Simulation summary

| compound | symmetry | case | theory | remark | result | experimental value |
|---|---|---|---|---|---|---|
| As8Te9 | R-3m | -1% biaxial strain in the (0001) plane | PBE+D3(BJ) | - | lattice strain Δd/d0 of the (0001) planes 1.134 % | - |
| ZrSiO4 | P21212 | - | DFT-PBEsol | - | ΔEf -2.98 eV/atom | ZrSiO4 (phase not stated): formation enthalpy = -2024 kJ/mol, or -3.4961 eV/atom (single crystal, 298.15 K, derived from oxide decomposition equilibrium) |
| InGaAlAs3 | P3m1 | - | DFT-PBEsol | - | ΔEf -0.29 eV/atom | - |
| MnNiZn2Te4 | Pmm2 | +2% (001) biaxial strain | DFT-PBE | doubtful | volume 28.7 Å³/atom | - |
| LuYOsMg | F-43m | - | DFT-PBEsol | - | volume 20.6 Å³/atom | - |
| In2AlP3 | P3m1 | - | PET-OMAD-S (machine-learned potential) | - | G_VRH 33.13 GPa; E_VRH 85.90 GPa; elastic stiffness c11 120.8 GPa; elastic stiffness c12 48.04 GPa; elastic stiffness c13 40.76 GPa; elastic stiffness c33 132.2 GPa | - |
| Li2TaNbO6 | R3 | - | PW91 | - | ΔEf -2.76 eV/atom | - |
| ordered In0.5Ga0.5P | P3m1 | -4.5% (0001) biaxial strain | GFN1-xTB (tight binding) | - | E_strained − E_unstrained 45.68 meV/atom; half-trace of the in-plane stress tensor (compression negative) -7.118 GPa | - |
| YScInN3 | I4mm | +1% (100) biaxial strain | rev-vdW-DF2 | - | directionally averaged hole effective mass (harmonic mean) 0.382 m₀ | - |
| ordered Sn0.25Si0.75O2 | C2 | - | rigid-ion Morse (force field) | - | volume 14.8 Å³/atom | - |
| orthorhombic CaHfO3 | - | +1% (100) biaxial strain | DFT (LDA) | - | calculated band gap Eg 4.42 eV | - |
| Li3SrGaTe4 | P-43m | - | PW91 | - | lowest Γ-point phonon frequency excluding acoustic modes (imaginary reported as negative) 44.99 cm-1 | - |
| Sn2ZrTiO6 | Fm-3m | - | PW91 | - | electron effective mass m* 0.25 m₀ | - |
| Al8Se5S3 | Pm | - | optB88-vdW | doubtful | electron effective mass m* 0.49 m₀ | - |
| Li2SbNbO6 | R-3 | - | HSEsol | - | calculated band gap Eg 4.15 eV | - |
| ordered Si0.5Ge0.5 | Cm | +1.5% uniaxial strain parallel to [100] | Tersoff (force field) | - | volume 21.5 Å³/atom | - |